Simulation summary

Calculations on an O atom (neighbours Ga at 1.84 Å (which has 4 O), In at 2.16 Å (3 O), In at 2.19 Å (6 O); 2.89 Å from the defect) at an O vacancy (charge +1; the missing O was bonded to 2 In and 1 Zn; nearest metals In at 2.1 Å, Zn at 2.5 Å, In at 2.5 Å, Ga at 3.1 Å and Ga at 3.6 Å) in low-density non-crystalline InGaZnO4 (mass density 4.75 g/cm³) with HSE06 on r2SCAN geometries (remark: a learned potential made the glass; this form is never the stable one in HSE06) yield a s-orbital spin population in the atom's PAW sphere of 0.012 electrons and a p component of the local spin magnetization in the PAW sphere of 0.051 electrons.